Computed values

Q: What does r²SCAN give for AlB2 [P6/mmm] (+2.4% shear strain between [11-20] and [1-100])?
A: The average nearest-neighbor distance ⟨dNN⟩ is 1.931 Å, the shortest Al–neighbor distance in the first coordination shell is 2.364 Å and the longest Al–neighbour distance in the first coordination sphere is 2.393 Å.

Q: What does LDA give for manganese arsenide [Pnma] (remark: doubtful: it includes the strain energy of another functional's geometry)?
A: The formation energy per atom is -0.3 eV/atom.
When MnAs (hexagonal, P63/mmc) is measured, the formation enthalpy is -57 kJ/mol (298 K).

Task: estimate the LDA result for RbCO [I4/mmm] (remark: doubtful).
Answer: directional harmonic mean hole mass ⟨1/mh*⟩⁻¹ 2.223 mₑ

Task: estimate the PET-OMat-S (machine-learned potential) result for Ga2Al4As3Sb3 [P3m1].
Answer: atomic volume 27 Å3/atom

Q: What does PBEsol give for Sr₃V₂Se₇ [I4/mmm] (at 3 GPa)?
A: The net magnetization is 0.2 μB per atom.

Task: estimate the MACE-MPA-0 (machine-learned potential) result for Hf2TiO5 [Cmc21].
Answer: atomic volume 13 Å3/atom

Task: estimate the LC-ωPBE result for Cs₂AuI₃Br₂ [P-1].
Answer: computed direct band gap 4.390 eV

Task: estimate the HISS result for Co₂Ag₂Ir₃ [Cm] ((001) biaxial strain, ε∥ = +1.6%, ε⊥ = 0).
Answer: density of states within about 0.2 eV of the Fermi energy 0.266 states/eV per atom, spin polarization ratio near the Fermi energy 17.61 % and maximum local spin moment 2.335 Bohr magnetons